Calculations on CoCu₂Al₃ (#156) with PET-OMat-S (machine-learned potential) yield an elastic constant C44 of 47.95 GPa, a Poisson's ratio (Hill average) of 0.315, a longitudinal speed of sound in a polycrystal of 5.752 km/s, a transverse speed of sound in a polycrystal of 2.991 km/s and an elastic Debye temperature of 420.1 K.

Calculations on Y₂Ge₃N₄O₃ (#113) with MACE-MPA-0 (machine-learned potential) yield an elastic constant C44 of 54.24 GPa, a Poisson's ratio (Hill average) of 0.292, a longitudinal speed of sound in a polycrystal of 6.556 km/s, a transverse speed of sound in a polycrystal of 3.555 km/s and an elastic Debye temperature of 497.5 K.

Calculations on TlAlPo₂ (#140) with vdW-DF-cx yield an elastic constant C44 of 18.88 GPa, a Poisson's ratio (Hill average) of 0.263, a longitudinal speed of sound in a polycrystal of 2.427 km/s, a transverse speed of sound in a polycrystal of 1.377 km/s and an elastic Debye temperature of 142.6 K.

Calculations on Pt₃Ni₄ (#166) with MEAM (force field) yield an elastic constant C44 of 66.33 GPa, a Poisson's ratio (Hill average) of 0.352, a longitudinal speed of sound in a polycrystal of 4.666 km/s, a transverse speed of sound in a polycrystal of 2.228 km/s and an elastic Debye temperature of 317.0 K.

Calculations on Fe₄Pt₄Ni (#139) with MACE-MPA-0 (machine-learned potential) yield an elastic constant C44 of 109.7 GPa, a Poisson's ratio (Hill average) of 0.325, a longitudinal speed of sound in a polycrystal of 4.563 km/s, a transverse speed of sound in a polycrystal of 2.322 km/s and an elastic Debye temperature of 323.1 K.

Calculations on TiRu₂Ni₃Al₄ (#99) with SevenNet-l3i5 (machine-learned potential) yield an elastic constant C44 of 67.50 GPa, a Poisson's ratio (Hill average) of 0.359, a longitudinal speed of sound in a polycrystal of 6.406 km/s, a transverse speed of sound in a polycrystal of 3.002 km/s and an elastic Debye temperature of 427.9 K.

Calculations on RbKCdO₂ (#107) with SevenNet-l3i5 (machine-learned potential) yield an elastic constant C44 of 10.30 GPa, a Poisson's ratio (Hill average) of 0.279, a longitudinal speed of sound in a polycrystal of 3.316 km/s, a transverse speed of sound in a polycrystal of 1.836 km/s and an elastic Debye temperature of 210.0 K.

With PET-OMat-S (machine-learned potential), we obtain for TiRu₂Pt₂Al₃ (#99) an elastic constant C44 of 88.33 GPa, a Poisson's ratio (Hill average) of 0.303, a longitudinal speed of sound in a polycrystal of 5.450 km/s, a transverse speed of sound in a polycrystal of 2.897 km/s and an elastic Debye temperature of 396.2 K.

With PET-OMAD-S (machine-learned potential), we obtain for ordered Cd₀.₂₅Hg₀.₇₅Se₀.₇₅Te₀.₂₅ (#160) an elastic constant C44 of 11.06 GPa, a Poisson's ratio (Hill average) of 0.370, a longitudinal speed of sound in a polycrystal of 2.954 km/s, a transverse speed of sound in a polycrystal of 1.341 km/s and an elastic Debye temperature of 144.8 K.

With MACE-MPA-0 (machine-learned potential), we obtain for InSnO₂ (#12) an elastic constant C44 of 32.65 GPa, a Poisson's ratio (Hill average) of 0.317, a longitudinal speed of sound in a polycrystal of 4.894 km/s, a transverse speed of sound in a polycrystal of 2.534 km/s and an elastic Debye temperature of 332.6 K.

With PET-OMAD-S (machine-learned potential), we obtain for ScPdP (P-62m) an elastic constant C44 of 75.13 GPa, a Poisson's ratio (Hill average) of 0.280, a longitudinal speed of sound in a polycrystal of 5.927 km/s, a transverse speed of sound in a polycrystal of 3.276 km/s and an elastic Debye temperature of 436.5 K.

Calculations on PtAgBi6 (R-3) with PET-MAD-S 1.6 (machine-learned potential) (remark: doubtful: it relaxed to a cell whose proportions differ from the given one's by over 8%) yield an elastic constant C44 of 19.17 GPa, a Poisson's ratio (Hill average) of 0.391, a longitudinal speed of sound in a polycrystal of 2.456 km/s, a transverse speed of sound in a polycrystal of 1.038 km/s and an elastic Debye temperature of 113.2 K.